Computed values

Compound; Space group; Case; Functional; Remark; Result
Cr2CoB2; P4/mbm; neutral Co monovacancy, 40-atom host supercell; optB88-vdW; -; "density of electronic states g(E) within roughly 0.4 eV on either side of the Fermi level 1.006 states/eV per atom; spin polarization around the Fermi energy -15.03 %; net spin magnetisation per cell 6.516 μ_B; largest local magnetic moment (spin contribution) 0.577 μ_B"
Pt3In; C2/m; -; SCAN+rVV10; -; density of electronic states g(E) within roughly 0.4 eV on either side of the Fermi level 0.633 states/eV per atom
B2 VRu; -; (110) slab, 6.3-Å-thick slab; r²SCAN; -; E_vac − EF 4.72 eV
Sr3Cu3Zn8; Immm; -; MS0; doubtful: it includes the strain energy of another functional's geometry; enthalpy of formation -0.16 eV atom⁻¹
TaCo2P2; P-3m1; As-on-P substitution, 1 out of 12; r²SCAN; -; density of electronic states g(E) within roughly 0.4 eV on either side of the Fermi level 0.543 states/eV per atom
Ba5SnS6; C2/m; (010) slab, 13.3-Å-thick slab; SCAN+rVV10; -; electron affinity 1.05 eV
HfZrSe2Te2; P3m1; Sc-on-Zr substitution (site 1 of 2), 1 out of 6; HSE06+D3(BJ); -; density of electronic states g(E) within roughly 0.4 eV on either side of the Fermi level 0.136 states/eV per atom
CaYRhGa; Amm2; (010) surface, 4.0 Å film; HSE; -; density of electronic states g(E) within roughly 0.2 eV on either side of the Fermi level 0.580 states/eV per atom
Sn3Ge8Si3; Cm; Al-on-Ge substitution (site 5 of 8), 1 out of 16; GGA-PBEsol; doubtful: it relaxed to a cell whose proportions differ from the given one's by over 8%; density of electronic states g(E) within roughly 0.4 eV on either side of the Fermi level 0.134 states/eV per atom
Ga2Al4P5Se; Cm; widely separated impurity pair; GGA-PBEsol; -; defect pairing energy (negative when pairing is favourable) 0.124 eV
PdNi4; I4/m; -; SevenNet-l3i5 (machine-learned potential); -; average volume per atom 11.8 Å^3/atom
Nb2MoVS8; P-6m2; Br-on-S substitution (site 2 of 4), 1 out of 24; rVV10; -; "density of electronic states g(E) within roughly 0.4 eV on either side of the Fermi level 0.579 states/eV per atom; spin polarization around the Fermi energy -7.00 %; net spin magnetisation per cell 3.23 μ_B; largest local magnetic moment (spin contribution) 0.873 μ_B"